Simulation summary

HISS gives Cu interstitial near the amorphous Al2O3/amorphous InGaZnO4 interface (z = 1.2 Å into a-InGaZnO4 (z = 0 at interface 1), nearest bonded atoms 4 O at q = +3 and 3 O at q = +1) (remark: one site in one model; not converged with the cell's size) a defect effective U parameter centered on charge state +2 of 2.34 eV. LDA predicts that layered hexagonal (held flat) Al0.75Sc0.25N with P on 4.17% of the anion sites (stress-free, one quasi-random Al36Sc12P2N46 cell) (remark: the same calculation in HSE06 missed its lab check) has a calculated Eg (counting any defect levels) of 1.27 eV. binary-encounter-Bethe (BEB) theory on G0W0 levels//ωB97X-D3(BJ) gives gaseous GaCl2(Me-amd) (name: dichloro(N,N'-dimethylacetamidinato)gallium) (remark: not checked against measurements) a kiz (Maxwellian, Te = 2 eV) of 5.8e-16 m³/s, a kiz (Maxwellian, Te = 3 eV) of 4.8e-15 m³/s, a kiz (Maxwellian, Te = 5 eV) of 3.2e-14 m³/s and a kiz (Maxwellian, Te = 10 eV) of 1.7e-13 m³/s. r2SCAN+rVV10 predicts that the band of the wag of NH2 bonded to Hf and Si (the higher in wavenumber of 2 such; one mode per cell) at the reacting site after the step N-H* + N-Hf(NH2)3* → (N)2Hf(NH2)2* + NH3 (earlier: HfCl4 binds at N-H and loses Cl as HCl, then NH3 replaces the grafted group's Cl with NH2, releasing HCl (three times)) on β-Si3N4(0001) with 6.0 NH2/nm² and 6.0 NH/nm² (cell area 1.5 nm²) (remark: such values missed their lab check in r2SCAN+rVV10; the product may have lower forms) has a vibrational frequency in the harmonic approximation of 858 1/cm. HSE06 gives the Si–W complex (SiHf–WHf) in m-HfO2 (charge +1, spin 1/2, about C1 symmetry, nucleus: Hf with 7 O at 2.07 to 2.24 Å, 3.47 Å from the atom with the most spin) a ∫(ρ↑ − ρ↓) dV over the atom's Voronoi cell of 0.003 electrons and an atomic d spin population ρd (PAW sphere) of 0.003 electrons. r2SCAN+rVV10//rev-vdW-DF2 gives Rh(100) with adsorbed cyclo-C(CH2CH3)CH(O)CHCHCH (remark: the same calculation in rev-vdW-DF2 missed its lab check) a formation energy (gas-phase references: CH4, H2O, H2) of 5.68 eV. PBE0-D3(BJ) on r2SCAN+rVV10 geometries predicts that the reaction Si-O + HBr → Si-Br + H-O of one molecule with one Si-O bond in glassy HfSiO4 (attack on Si with 4 O ligands, at one bond of length 1.61 Å selected for a low TS, leaving O attached to 1 Si and 1 Hf at 109° relative to the bond) (remark: a learned potential made the glass; the attacked bond doesn't fully break) has a calculated Γ-point band gap of the product supercell of 6.44 eV. r2SCAN+rVV10 gives the band of the bend of OH bonded to two Zr (mixed with the antisymmetric Zr-O stretch of OH bonded to two Zr; the 3rd highest in wavenumber of 4 such; 4 modes per cell) on hydroxylated m-ZrO2(001) (7.5 μ-OH per nm²) (cell area 1.1 nm²) (remark: such values missed their lab check in r2SCAN+rVV10; less sure, as it couples to atoms that were held) an intensity-weighted band center in the harmonic approximation of 584 1/cm. r2SCAN+rVV10 predicts that a capacitor stack at 0 V (film: wurtzite Al0.67Sc0.33N (0001), both electrodes: Ru (0001)) (8 cation planes thick, ordered alloy with zigzag chains of the rarer cation, hcp Ru strained to fit the film, abrupt single-domain model, with 1 N added for each outermost cation at its top interface) (remark: not checked against measurements; such voltages were far off in lab checks, mostly with the wrong sign) has a built-in bias from the top-minus-bottom electron barrier difference at zero electric displacement of 0.68 V. harmonic transition-state theory on r2SCAN+rVV10//rev-vdW-DF2 predicts that HI* → H* + I* on Co/Si-terminated CoSi2(110) (remark: the same calculation in rev-vdW-DF2 missed its lab check on barriers) has a log10 k_fwd (s⁻¹) at 200 °C of 12.1, a log10 k_fwd (s⁻¹) at 300 °C of 12.2, a log10 k_fwd (s⁻¹) at 400 °C of 12.3, a log10 of the backward rate constant in site⁻¹ s⁻¹ at 300 °C and unit coverages of -0.3 and a log10 of the fraction of gas-phase collisions with the surface that lead to reaction at 300 °C of 0.0. DD-r2SCAN gives an Al antisite on the N site (AlN) in w-AlN (spin-polarized, total moment 3 μB at charge state +1 and 2 μB at charge state 0) (remark: such values missed their lab check) a Franck–Condon shift dFC in charge state +1, from the geometry of charge state 0 of 0.86 eV, a SHR in charge state +1, from the geometry of charge state 0 of 19, an effective vibrational quantum ħΩ at charge +1 along the generalized coordinate Q between charge states +1 and 0 of 38 meV, a Franck–Condon shift dFC in charge state 0, from the geometry of charge state +1 of 0.77 eV, a SHR in charge state 0, from the geometry of charge state +1 of 17 and an effective vibrational quantum ħΩ at charge 0 along the generalized coordinate Q between charge states +1 and 0 of 37 meV. r2SCAN+rVV10//rev-vdW-DF2 predicts that the AlH3Cl* → AlH3* + Cl* step on a η2-CuAl(001) slab with Al/Cu termination, Miller indices referred to axes b < c < a (remark: the same calculation in rev-vdW-DF2 missed its lab check; an earlier saddle may be higher) has a transition-state energy relative to the adsorbed reactant of 0.44 eV.